Computed values

Q: What does PBEsol give for the band of the symmetric N-C stretch of CH3 bonded to N (one mode per cell) at the reacting site after the step SiMe3(NMe2) → SiMe3* + NMe2* on bare hexagonal La2O3(0001) (1.2 nm² cell) (remark: such values missed their lab check in r2SCAN+rVV10; the product may have lower forms)?
A: The harmonic wavenumber is 910 cm-1.

Task: estimate the HSE06 ΔSCF result for an O atom (bonded to 2 Ge at 1.73 to 1.79 Å with an angle of 134°; 3.4 Å from the defect's centre; 0.6 Å into the amorphous GeO2 from the interface) at a Ge dangling bond (backed by three Ge) (charge -1; 0.5 Å into the Ge from the interface) in a stack of GeO2 on Ge(110) (remark: atoms' shifts narrowly missed their lab check; one small model of the interface).
Answer: core-level O 1s binding-energy shift (relative to the mean line inside the amorphous GeO2 without the defect) -1.49 eV

Task: estimate the r²SCAN+rVV10 result for single Ca atom on a pristine 2D GaS sheet, one monolayer thick and freestanding (remark: not checked against measurements).
Answer: barrier to pass through the sheet from where it lands 2.43 eV

Q: What does HSE06 on r²SCAN geometries give for a Zn atom (bonded to 4 O; 3.61 Å from the defect) at an O vacancy (charge +2; the missing O was bonded to 1 In and 3 Zn; nearest metals Zn at 2.1 Å, Zn at 2.1 Å, In at 2.5 Å, Zn at 2.8 Å and In at 3.3 Å) in a-InZnO (In:Zn = 1:3) (remark: such values missed their lab check; a learned potential made the glass)?
A: The quadrupole coupling C_Q of ⁶⁷Zn is 26.6 MHz.